First-principles data

formula; space group; functional; remark; enthalpy of formation [eV per atom]
W2V2S5Te3; Pm; r2SCAN-L; doubtful: it includes the strain energy of another functional's geometry; -0.64